Simulation summary

Within DFT-r2SCAN, the Ba-Mg-Zn compound Ba3Mg2Zn4 [C2/m] is found to have a bare plasma frequency ωpl of 2.99 eV, a root mean square (RMS) electron velocity on the Fermi surface of 4.14 ×10⁵ m/s, a ρλ of 24.9 ×10⁻¹⁶ Ω m², a smallest intraband plasma frequency of 1.67 eV, a ħω_p (max) of 3.74 eV and a resistivity–mean free path product along the best axis of 17.5 ×10⁻¹⁶ Ω m². erbium copper germanide (Er3Cu4Ge4) [Immm] was studied in DFT-r2SCAN, where its bare plasma frequency ωpl equals 3.23 eV, its root mean square (RMS) electron velocity on the Fermi surface equals 6.20 ×10⁵ m/s, its ρλ equals 30.7 ×10⁻¹⁶ Ω m², its smallest intraband plasma frequency equals 2.57 eV, its ħω_p (max) equals 3.97 eV and its resistivity–mean free path product along the best axis equals 22.1 ×10⁻¹⁶ Ω m². AgCu2GeSe4 [I-42m] was studied in DFT-r2SCAN, where its bare plasma frequency ωpl equals 2.54 eV, its root mean square (RMS) electron velocity on the Fermi surface equals 2.75 ×10⁵ m/s, its ρλ equals 23.5 ×10⁻¹⁶ Ω m², its smallest intraband plasma frequency equals 2.45 eV, its ħω_p (max) equals 2.58 eV and its resistivity–mean free path product along the best axis equals 22.7 ×10⁻¹⁶ Ω m². tungsten molybdenum boride (WMoB2) [I41md] was studied in DFT-r2SCAN, where its bare plasma frequency ωpl equals 5.65 eV, its root mean square (RMS) electron velocity on the Fermi surface equals 6.51 ×10⁵ m/s, its ρλ equals 10.6 ×10⁻¹⁶ Ω m², its smallest intraband plasma frequency equals 4.83 eV, its ħω_p (max) equals 6.02 eV and its resistivity–mean free path product along the best axis equals 9.40 ×10⁻¹⁶ Ω m². the Pd-Ag compound Pd4Ag [Immm] was studied in DFT-r2SCAN, where its bare plasma frequency ωpl equals 5.17 eV, its root mean square (RMS) electron velocity on the Fermi surface equals 3.60 ×10⁵ m/s, its ρλ equals 9.46 ×10⁻¹⁶ Ω m², its smallest intraband plasma frequency equals 4.57 eV, its ħω_p (max) equals 5.76 eV and its resistivity–mean free path product along the best axis equals 7.21 ×10⁻¹⁶ Ω m². Within DFT-r2SCAN, Tl8Bi [I4/mmm] is found to have a bare plasma frequency ωpl of 5.38 eV, a root mean square (RMS) electron velocity on the Fermi surface of 8.99 ×10⁵ m/s, a ρλ of 16.0 ×10⁻¹⁶ Ω m², a smallest intraband plasma frequency of 5.25 eV, a ħω_p (max) of 5.63 eV and a resistivity–mean free path product along the best axis of 13.8 ×10⁻¹⁶ Ω m². the Sr-Pd-In compound Sr2Pd2In [Fdd2] was studied in DFT-r2SCAN, where its bare plasma frequency ωpl equals 2.17 eV, its root mean square (RMS) electron velocity on the Fermi surface equals 2.73 ×10⁵ m/s, its ρλ equals 34.4 ×10⁻¹⁶ Ω m², its smallest intraband plasma frequency equals 1.64 eV, its ħω_p (max) equals 2.57 eV and its resistivity–mean free path product along the best axis equals 28.6 ×10⁻¹⁶ Ω m². IrInSn [F-43m] was studied in DFT-r2SCAN, where its bare plasma frequency ωpl equals 7.07 eV, its root mean square (RMS) electron velocity on the Fermi surface equals 9.06 ×10⁵ m/s and its ρλ equals 9.22 ×10⁻¹⁶ Ω m².